Computed values

formula	space group	theory	result
monoclinic Cu$_2$CdSiTeS$_3$	Cm, no. 8	r²SCAN	band centre from the valence band top (filled shells, Te 5s) -11.58 eV; electrons per atom (filled shells, Te 5p) 4.7; band centre from the valence band top (filled shells, Te 5p) -3.01 eV; electrons per atom (filled shells, S 3p) 4.9; band centre from the valence band top (filled shells, S 3p) -4.24 eV
triclinic TlAg$_2$AuBr$_8$	P-1, no. 2	r2SCAN+rVV10	band centre from the valence band top (filled shells, Au 5d) -4.07 eV; electrons per atom (filled shells, Br 4p) 5.3; band centre from the valence band top (filled shells, Br 4p) -2.09 eV
Na2TlAgCl6	R3	r2SCAN+rVV10	band centre from the valence band top (filled shells, Cl 3p) -2.28 eV
cubic Fr$_2$BiCuBr$_6$	Fm-3m, no. 225	r2SCAN+rVV10	band centre from the valence band top (filled shells, Br 4p) -3.01 eV
monoclinic Ba$_2$AgAlS$_4$	P2$_1$/c, no. 14	r2SCAN+rVV10	band centre from the valence band top (filled shells, S 3p) -1.92 eV
monoclinic InTiVBr$_6$	C2, no. 5	r2SCAN+U+rVV10	band centre from the valence band top (filled shells, V 3d) -1.04 eV; electrons per atom (filled shells, Br 4p) 5.4; band centre from the valence band top (filled shells, Br 4p) -3.27 eV
trigonal AgHgPaBr$_6$	P-31c, no. 163	r2SCAN+rVV10	band centre from the valence band top (filled shells, Pa 5f) -2.07 eV; electrons per atom (filled shells, Br 4p) 5.2; band centre from the valence band top (filled shells, Br 4p) -2.67 eV
Rb3La2BiSe6	C2/m	r2SCAN+rVV10	band centre from the valence band top (filled shells, Bi 6s) -9.59 eV; electrons per atom (filled shells, Bi 6p) 2.2; electrons per atom (filled shells, Se 4p) 4.9; band centre from the valence band top (filled shells, Se 4p) -1.07 eV
KSrSbS4	P21/m	r2SCAN+rVV10	band centre from the valence band top (filled shells, S 3p) -1.56 eV
orthorhombic TlHg$_3$As$_2$Cl$_3$	Pbcm, no. 57	r2SCAN+rVV10	band centre from the valence band top (filled shells, As 4s) -10.84 eV; electrons per atom (filled shells, As 4p) 3.8; band centre from the valence band top (filled shells, As 4p) -2.81 eV; electrons per atom (filled shells, Cl 3p) 5.6; band centre from the valence band top (filled shells, Cl 3p) -2.13 eV
Mn5SnCl12	C2/m	r2SCAN+U+rVV10	band centre from the valence band top (filled shells, Cl 3p) -3.07 eV
monoclinic TlRhBr$_6$	C2/m, no. 12	r2SCAN+rVV10	band centre from the valence band top (filled shells, Br 4p) -2.15 eV
tetragonal KLaS$_4$	P4/nbm, no. 125	r2SCAN+rVV10	band centre from the valence band top (filled shells, S 3p) -2.96 eV
monoclinic K$_3$NpSb$_2$Se$_6$	C2/m, no. 12	r2SCAN+rVV10	band centre from the valence band top (filled shells, Sb 5s) -8.49 eV; electrons per atom (filled shells, Sb 5p) 2.3; electrons per atom (filled shells, Se 4p) 4.8; band centre from the valence band top (filled shells, Se 4p) -2.66 eV
In2Te2Se	I41md	r2SCAN+rVV10	band centre from the valence band top (filled shells, Te 5p) -2.21 eV; electrons per atom (filled shells, Se 4p) 4.6; band centre from the valence band top (filled shells, Se 4p) -1.92 eV
trigonal KNaPuBr$_6$	P-31c, no. 163	r2SCAN+U	band centre from the valence band top (filled shells, Br 4p) -1.07 eV
Cu2Ga2TeSe3	C2	r²SCAN	band centre from the valence band top (filled shells, Te 5s) -11.77 eV; electrons per atom (filled shells, Te 5p) 4.4; band centre from the valence band top (filled shells, Te 5p) -3.27 eV; electrons per atom (filled shells, Se 4p) 4.6; band centre from the valence band top (filled shells, Se 4p) -3.90 eV
orthorhombic KTlCu$_2$Br$_4$	I222, no. 23	r2SCAN+rVV10	band centre from the valence band top (filled shells, Cu 3d) -1.16 eV; electrons per atom (filled shells, Br 4p) 5.5; band centre from the valence band top (filled shells, Br 4p) -3.07 eV
orthorhombic PuI$_2$Cl	Immm, no. 71	r2SCAN+rVV10	band centre from the valence band top (filled shells, Cl 3p) -3.45 eV
HgAsS2	C2	r2SCAN+rVV10	band centre from the valence band top (filled shells, S 3p) -2.72 eV
trigonal Rb$_3$Li$_2$PbCl$_9$	P-3m1, no. 164	r2SCAN+rVV10	band centre from the valence band top (filled shells, Cl 3p) -1.60 eV
monoclinic PbHgBr$_4$	C2/m, no. 12	r2SCAN+rVV10	band centre from the valence band top (filled shells, Br 4p) -1.79 eV
trigonal LiCeZnAs$_2$	P3m1, no. 156	r²SCAN	band centre from the valence band top (filled shells, As 4s) -10.82 eV; electrons per atom (filled shells, As 4p) 4.3; band centre from the valence band top (filled shells, As 4p) -2.54 eV
monoclinic MnAl$_2$I$_2$Br$_6$	C2/m, no. 12	r2SCAN+U+rVV10	band centre from the valence band top (filled shells, Br 4p) -2.35 eV
monoclinic Na2Cu2US4	C2/m	r²SCAN	band centre from the valence band top (filled shells, S 3p) -3.92 eV
tetragonal CsCmS$_4$	P4/nbm, no. 125	r2SCAN+rVV10	band centre from the valence band top (filled shells, S 3p) -3.28 eV
orthorhombic NaNiPaSe$_3$	Cmcm, no. 63	r²SCAN	band centre from the valence band top (filled shells, Se 4p) -3.56 eV
PbMnCl5	C2/c	r2SCAN+U+rVV10	band centre from the valence band top (filled shells, Cl 3p) -1.94 eV
monoclinic BaUBr$_6$	Cc, no. 9	r2SCAN+rVV10	band centre from the valence band top (filled shells, Br 4p) -2.49 eV
orthorhombic CsNpBr$_4$	Cmcm, no. 63	r2SCAN+U	band centre from the valence band top (filled shells, Br 4p) -2.28 eV
orthorhombic KSn$_3$As$_3$	Pnma, no. 62	r2SCAN+rVV10	band centre from the valence band top (filled shells, As 4s) -10.79 eV; electrons per atom (filled shells, As 4p) 3.7; band centre from the valence band top (filled shells, As 4p) -2.96 eV
orthorhombic EuAtBr	Pnma, no. 62	r2SCAN+rVV10	band centre from the valence band top (filled shells, Br 4p) -4.52 eV